Simulation summary

Co5Ni (P-62m), (10-10) surface, 7.4 Å film; BEEF-vdW (remark: doubtful); spin polarisation near the Fermi level: -77.68 %
Cu3BiSe4 (Pmn21, #31), Zn_Cu (site 1 of 2), substituted fraction x = 1/12; r2SCAN meta-GGA; substitution energy: -1.01 eV
Ca2NiTe4O10Cl2 (P-1, #2), V_Cl×, 38-atom supercell, elemental reference states; r2SCAN meta-GGA; formation energy: 3.22 eV
NbWGe4 (C2/m, #12); DFT (PBEsol); density of states within about 0.2 eV of the Fermi level: 0.288 states/eV per atom
ordered Ga0.6Al0.4P0.4Sb0.6 (010) surface (Cm, #8), slab thickness = 8.3 Å; N12-SX; ionization energy: 5.16 eV
W4Rh5Zn (P4/mmm), (101) surface, 8.2 Å film; r2SCAN meta-GGA; surface energy: 3.00 J/m²
ordered PbS0.2Te0.8 (010) surface (C2/m, #12), slab thickness = 4.5 Å; BEEF-vdW; ionization energy: 4.76 eV
Ta2CrMo2Fe (C2/m, #12); DFT (PBEsol); density of states within about 0.4 eV of the Fermi level: 1.118 states/eV per atom; spin polarisation near the Fermi level: 7.59 %; largest spin moment on one atom: 1.450 μB; energy of mixing from Ta2Cr3Fe and Ta2Mo3Fe in the R-3m structure: 14.99 meV/atom
MoB3 (R-3m), C substituting for B, 1 in 24; TM; density of states within about 0.4 eV of the Fermi level: 0.167 states/eV per atom
TaTi3C4 (Cmmm); r2SCAN meta-GGA; density of states within about 0.4 eV of the Fermi level: 0.227 states/eV per atom
Nb3N2 (0001) surface (R-3c, #167), slab thickness = 10.3 Å; r2SCAN meta-GGA; mean distance to the nearest neighbour: 2.077 Å; distance between the film's outermost nuclei: 9.602 Å; shortest distance between two atoms: 1.983 Å
RbCu2VS4 (Ama2, #40), Tl_Rb, substituted fraction x = 1/4; HSE06 hybrid DFT; lattice constant a: 7.506 Å; lattice constant b: 18.53 Å; lattice constant c: 5.442 Å; mean distance from the doped site to its 19 nearest neighbours: 3.929 Å; change in volume per atom: -0.618 %